Simulation summary

compound  symmetry  method  DD-r²SCANH direct–fundamental gap difference Eg,dir − Eg [eV]
Bi2O3  Cmcm  DD-r2SCANH with spin-orbit coupling  0.29
monoclinic VAg3O4  -  DD-r2SCANH with spin-orbit coupling  0.39
Ca3Al2Si3O12  Ia-3d  DD-r2SCANH  0.00
InScBaTe4  I-4  DD-r2SCANH with spin-orbit coupling  0.47
ZrSrO3  R-3  DD-r2SCANH with spin-orbit coupling  0.05
MoRb10As14O2S2I2  P1  DD-r2SCANH with spin-orbit coupling  0.00
Al2O3  Cc  DD-r2SCANH  0.00
BaO  F-43m  DD-r2SCANH with spin-orbit coupling  1.36
UPaLiO6  P321  DD-r2SCANH with spin-orbit coupling  0.04
Al4Si4C7  R-3m  DD-r2SCANH  0.72
CaCO3  P6_3/mmc  DD-r2SCANH  0.00
Sc2Mg3Si3O12  Ia-3d  DD-r2SCANH  0.00
Y2O3  R-3c  DD-r2SCANH with spin-orbit coupling  0.10
BiHg3Se4I  P63mc  DD-r2SCANH with spin-orbit coupling  0.00
Ta3K2Br9  C2/m  DD-r2SCANH with spin-orbit coupling  0.03
GaBiO3  R-3  DD-r2SCANH with spin-orbit coupling  0.05
scheelite-type ScPO4  -  DD-r2SCANH  0.12
CaC2  P2  DD-r2SCANH  0.13
BaCO3  P-6c2  DD-r2SCANH with spin-orbit coupling  0.00
SnCa2S4  P2_1/m  DD-r2SCANH with spin-orbit coupling  0.34
CaSO4  P-3  DD-r2SCANH  0.18
PdLiNaSe2  Cmc2_1  DD-r2SCANH with spin-orbit coupling  0.57
In2CdS4  Fd-3m  DD-r2SCANH with spin-orbit coupling  0.12
SrHfSe3  Cmcm  DD-r2SCANH with spin-orbit coupling  0.41
InPaO4  P21212  DD-r2SCANH with spin-orbit coupling  0.15
zincblende CdSe  -  DD-r2SCANH with spin-orbit coupling  0.00
BiBaCs  F-43m  DD-r2SCANH with spin-orbit coupling  0.47
AlGaTeS  P6_3mc  DD-r2SCANH with spin-orbit coupling  0.40
zircon-type ScAsO4  I4_1/amd  DD-r2SCANH with spin-orbit coupling  0.00
TiO2  I-42d  DD-r2SCANH  0.05
NbNaO3  I4/m  DD-r2SCANH with spin-orbit coupling  0.03